Calculated properties

BLYP run on SnCoZn2 (P6_3/mmc, hexagonal) finished: DOS within ~0.2 eV of EF = 0.345 states/eV per atom
AM05 run on InTi2N (R-3m, rhombohedral) finished: DOS within ~0.2 eV of EF = 0.597 states/eV per atom, Fermi velocity averaged over the Fermi surface = 2.521 10⁵ m/s, structural energy difference relative to the P63/mmc form = 35.63 meV/atom
DFT-HSE06 run on ZrHf3C2N2 (P4mm, tetragonal), with the lattice vectors of Hf3TiC2N2 finished: DOS within ~0.2 eV of EF = 0.156 states/eV per atom
DFT (LDA) run on GaPtZr4 (I422, tetragonal) finished: DOS within ~0.2 eV of EF = 0.962 states/eV per atom